Simulation summary

formula, symmetry, theory, result
LaSc2Fe, P4/mmm, DFT-r2SCAN, unscreened plasma energy of free electrons 4.21 eV; least unscreened plasma energy over polarisations 2.51 eV; lowest plasmon 12.00 eV; plasmonic quality −ε1/ε2 at 633 nm 0.33; sunlight absorbed by an opaque piece 38 %; daylight through a 10 nm film 24 %
ordered MgIn0.5Ga0.5, P4/mmm, DFT-r2SCAN, unscreened plasma energy of free electrons 9.52 eV; least unscreened plasma energy over polarisations 8.90 eV; lowest plasmon 12.24 eV; plasmonic quality −ε1/ε2 at 633 nm 0.31; sunlight absorbed by an opaque piece 17 %; daylight through a 10 nm film 13 %
Sc4Mg3Ru, P4/mmm, DFT-r2SCAN, unscreened plasma energy of free electrons 3.24 eV; least unscreened plasma energy over polarisations 2.43 eV; lowest plasmon 12.06 eV; plasmonic quality −ε1/ε2 at 633 nm 0.22; sunlight absorbed by an opaque piece 42 %; daylight through a 10 nm film 31 %
LiBaCu2P2, P-3m1, DFT-r2SCAN, unscreened plasma energy of free electrons 3.52 eV; least unscreened plasma energy over polarisations 2.96 eV; lowest plasmon 12.77 eV; sunlight absorbed by an opaque piece 61 %; daylight through a 10 nm film 57 %; width of hyperbolic range 0.00 eV
Sc2Pt2Ga3Al, Cm, DFT-r2SCAN, unscreened plasma energy of free electrons 4.12 eV; least unscreened plasma energy over polarisations 3.35 eV; lowest plasmon 15.86 eV; plasmonic quality −ε1/ε2 at 633 nm 0.04; sunlight absorbed by an opaque piece 44 %; daylight through a 10 nm film 24 %
Zr2S3, R-3, DFT-r2SCAN, unscreened plasma energy of free electrons 2.90 eV; least unscreened plasma energy over polarisations 1.47 eV; lowest plasmon 19.76 eV; plasmonic quality −ε1/ε2 at 633 nm 0.22; sunlight absorbed by an opaque piece 59 %; daylight through a 10 nm film 71 %
BaLa2NbN4, Cmcm, DFT-r2SCAN, unscreened plasma energy of free electrons 2.58 eV; least unscreened plasma energy over polarisations 2.02 eV; lowest plasmon 1.41 eV; width of clear window above plasmon 0.00 eV; sunlight absorbed by an opaque piece 71 %; daylight through a 10 nm film 83 %
LaIn4SnS8, R3m, r2SCAN+rVV10, unscreened plasma energy of free electrons 1.98 eV; least unscreened plasma energy over polarisations 1.54 eV; lowest plasmon 15.11 eV; interband onset 0.77 eV; sunlight absorbed by an opaque piece 77 %; daylight through a 10 nm film 67 %